PbRuBa₂O₆ [P4/mmm] was studied in vdW-DF-C09, where its density of states within about 0.2 eV of the Fermi level equals 0.223 states/eV per atom, its spin polarisation near the Fermi level equals -25.82 % and its largest spin moment on one atom equals 1.678 μB.
Within DFT (PBE), CuCrAsI [R3m] (+3% biaxial strain in the (0001) plane) is found to have a density of states within about 0.2 eV of the Fermi level of 0.302 states/eV per atom, a mean Fermi velocity of 2.226 10⁵ m/s, a spin polarisation near the Fermi level of 98.83 %, a largest spin moment on one atom of 3.193 μB, an energy relative to the unstrained cell of 7.136 meV/atom and a mean in-plane stress, positive in tension of 1.625 GPa.
Within DFT (LDA), BiCuOTe [P4/nmm] is found to have a density of states within about 0.2 eV of the Fermi level of 0.103 states/eV per atom.
Within DFT (PBE), AlPd [Pm3̄m] (lattice parameters set to PdIn values) is found to have a density of states within about 0.2 eV of the Fermi level of 0.389 states/eV per atom, a mean Fermi velocity of 8.963 10⁵ m/s, a shear modulus (Hill average) of 17.06 GPa, a Young's modulus (Hill average) of 44.49 GPa, an elastic constant C11 of 54.72 GPa and an elastic constant C12 of 29.47 GPa.